Compound & Space group & Theory & Result \\
\hline
AlLiTe$_{2}$ & I$\bar{4}$2d, no. 122 & r2SCAN+rVV10 & density 4.05 g cm⁻³; signed distance to the hull of all other phases (positive above) -56 meV/atom; cohesive energy E$_{c}$ 3.42 eV atom⁻¹ \\
MoHfP & I4/mmm, no. 139 & DFT-r2SCAN & magnetic moment 0.00 μB/atom \\
ScOCl & P4/nmm, no. 129 & DFT-r2SCAN & mean atomic volume 16.7 Å³/atom \\
MoNbNaO$_{6}$ & P1, no. 1 & DFT-r2SCAN & mean atomic volume 12.9 Å³/atom \\
WZnMg$_{2}$N$_{4}$ & I$\bar{4}$2m, no. 121 & DFT-r2SCAN & magnetic moment 0.00 μB/atom \\
ThYb & P4/mmm, no. 123 & r2SCAN+rVV10 & formation energy from the elements 0.08 eV atom⁻¹ \\
Cd$_{2}$NaSbTe & P3m1, no. 156 & DFT-r2SCAN & mean atomic volume 30.4 Å³/atom \\
Li2PdGe & F-43m & DFT-r2SCAN & density 5.86 g cm⁻³; signed distance to the hull of all other phases (positive above) -23 meV/atom; cohesive energy E$_{c}$ 3.33 eV atom⁻¹; N(E$_{F}$) 0.33 per eV per atom \\